First-principles data

Q: What does r2SCAN+rVV10 give for C4H6O4Zn (P21/c, monoclinic)?
A: The number of 3d electrons per zinc atom in filled states is 9.9, the centroid of the occupied Zn 3d PDOS (E_VBM = 0) is -3.80 eV, the number of 1s electrons per hydrogen atom in filled states is 0.6, the centroid of the occupied H 1s PDOS (E_VBM = 0) is -3.98 eV, the number of 2p electrons per carbon atom in filled states is 2.5 and the centroid of the occupied C 2p PDOS (E_VBM = 0) is -4.34 eV.

Q: What does r²SCAN give for Cs2RbPaO4 (cesium rubidium protactinium oxide) (P2/m, monoclinic)?
A: The number of 5f electrons per protactinium atom in filled states is 1.5, the centroid of the occupied Pa 5f PDOS (E_VBM = 0) is -1.32 eV, the number of 2p electrons per oxygen atom in filled states is 4.9 and the centroid of the occupied O 2p PDOS (E_VBM = 0) is -1.63 eV.

Task: estimate the r2SCAN+rVV10 result for C30H30O6S2 (C2, monoclinic).
Answer: number of 2p electrons per carbon atom in filled states 2.8, centroid of the occupied C 2p PDOS (E_VBM = 0) -4.88 eV, number of 1s electrons per hydrogen atom in filled states 0.7, centroid of the occupied H 1s PDOS (E_VBM = 0) -5.55 eV, number of 2p electrons per oxygen atom in filled states 4.5 and centroid of the occupied O 2p PDOS (E_VBM = 0) -3.60 eV

Task: estimate the r2SCAN+rVV10 result for TlGdSe2 (thallium gadolinium selenide) (R-3m, rhombohedral).
Answer: number of 6s electrons per thallium atom in filled states 1.9, centroid of the occupied Tl 6s PDOS (E_VBM = 0) -4.84 eV, number of 6p electrons per thallium atom in filled states 0.9, number of 5d electrons per gadolinium atom in filled states 1.8, number of 4f electrons per gadolinium atom in filled states 7.1 and centroid of the occupied Gd 4f PDOS (E_VBM = 0) -5.26 eV

Q: What does r2SCAN+U+rVV10 give for Tl3FeCl5 (thallium iron chloride) (I422, tetragonal)?
A: The number of 6s electrons per thallium atom in filled states is 1.9, the centroid of the occupied Tl 6s PDOS (E_VBM = 0) is -3.46 eV, the number of 6p electrons per thallium atom in filled states is 0.8, the number of 3d electrons per iron atom in filled states is 6.2, the centroid of the occupied Fe 3d PDOS (E_VBM = 0) is -3.68 eV and the number of 3p electrons per chlorine atom in filled states is 5.5.

Task: estimate the r²SCAN result for La2CoAgIn intermetallic (P4/mmm, tetragonal).
Answer: number of 5d electrons per lanthanum atom in filled states 2.2, occupied La 5d band center relative to the Fermi level -2.22 eV, number of 4f electrons per lanthanum atom in filled states 0.2, occupied La 4f band center relative to the Fermi level -1.65 eV, number of 3d electrons per cobalt atom in filled states 8.0 and occupied Co 3d band center relative to the Fermi level -2.25 eV

Task: estimate the r²SCAN result for V2Ru3Si2 (vanadium ruthenium silicide) (R3m, rhombohedral).
Answer: number of 3d electrons per vanadium atom in filled states 3.7, occupied V 3d band center relative to the Fermi level -2.30 eV, number of 4d electrons per ruthenium atom in filled states 7.4, occupied Ru 4d band center relative to the Fermi level -3.03 eV, number of 3p electrons per silicon atom in filled states 2.9 and occupied Si 3p band center relative to the Fermi level -3.89 eV

Q: What does r2SCAN+U give for Pb2NiTeO6 (Fm-3m, cubic)?
A: The number of 6s electrons per lead atom in filled states is 1.9, the centroid of the occupied Pb 6s PDOS (E_VBM = 0) is -5.36 eV, the number of 6p electrons per lead atom in filled states is 0.9, the centroid of the occupied Pb 6p PDOS (E_VBM = 0) is -2.94 eV, the number of 3d electrons per nickel atom in filled states is 8.2 and the centroid of the occupied Ni 3d PDOS (E_VBM = 0) is -2.65 eV.

Task: estimate the r²SCAN result for CeHgV2O8 (cerium mercury vanadium oxide) (I-4m2, tetragonal).
Answer: number of 3d electrons per vanadium atom in filled states 2.9, centroid of the occupied V 3d PDOS (E_VBM = 0) -2.86 eV, number of 2p electrons per oxygen atom in filled states 4.8 and centroid of the occupied O 2p PDOS (E_VBM = 0) -1.87 eV

Q: What does r2SCAN+U give for Co2OF3 (C2/m)?
A: The number of 3d electrons per cobalt atom in filled states is 7.0, the centroid of the occupied Co 3d PDOS (E_VBM = 0) is -3.60 eV, the number of 2p electrons per oxygen atom in filled states is 5.1, the centroid of the occupied O 2p PDOS (E_VBM = 0) is -2.87 eV, the number of 2p electrons per fluorine atom in filled states is 5.7 and the centroid of the occupied F 2p PDOS (E_VBM = 0) is -4.56 eV.

Q: What does r²SCAN give for Ba2CaGa3Sn4 intermetallic (P-4m2, tetragonal)?
A: The number of 5s electrons per tin atom in filled states is 1.5, the occupied Sn 5s band center relative to the Fermi level is -7.02 eV, the number of 5p electrons per tin atom in filled states is 3.0 and the occupied Sn 5p band center relative to the Fermi level is -2.44 eV.

Task: estimate the r²SCAN result for NbCuGe (Pnma).
Answer: number of 4d electrons per niobium atom in filled states 4.4, occupied Nb 4d band center relative to the Fermi level -2.61 eV, number of 3d electrons per copper atom in filled states 9.7, occupied Cu 3d band center relative to the Fermi level -4.01 eV, number of 4s electrons per germanium atom in filled states 1.3 and occupied Ge 4s band center relative to the Fermi level -10.08 eV

Task: estimate the r2SCAN+rVV10 result for K3Sm2SbTe6 (C2/m, monoclinic).
Answer: number of 5s electrons per tellurium atom in filled states 1.8, centroid of the occupied Te 5s PDOS (E_VBM = 0) -10.04 eV, number of 5p electrons per tellurium atom in filled states 4.8 and centroid of the occupied Te 5p PDOS (E_VBM = 0) -1.48 eV

Task: estimate the r²SCAN result for B2 YAu (Pm-3m).
Answer: number of 4d electrons per yttrium atom in filled states 2.1, occupied Y 4d band center relative to the Fermi level -2.62 eV, number of 5d electrons per gold atom in filled states 9.6 and occupied Au 5d band center relative to the Fermi level -5.04 eV

Q: What does r2SCAN+rVV10 give for Sc(NH3)(NH2)F2 (P21/c)?
A: The number of 2p electrons per fluorine atom in filled states is 5.6 and the centroid of the occupied F 2p PDOS (E_VBM = 0) is -2.94 eV.

Task: estimate the r²SCAN result for Y2Pd3Au3 (R32).
Answer: number of 4d electrons per yttrium atom in filled states 2.1, occupied Y 4d band center relative to the Fermi level -2.96 eV, number of 4d electrons per palladium atom in filled states 9.4, occupied Pd 4d band center relative to the Fermi level -2.57 eV, number of 5d electrons per gold atom in filled states 9.6 and occupied Au 5d band center relative to the Fermi level -4.71 eV